With DD-PBE0 on HSE06 geometries, we obtain for Hf in an interstitial position in Si-I (charge +2, spin 1, about C3v symmetry, nucleus: Si with 4 Si at 2.33 to 2.36 Å, 4.85 Å from the atom with the most spin, mean of 3 alike) (remark: the ground state is unsure; the isotropic part lacks core polarization) a ²⁹Si Fermi contact term of -9.79 MHz and an anisotropic part b of the silicon-29 hyperfine interaction (where A∥ = a + 2b) of -0.61 MHz.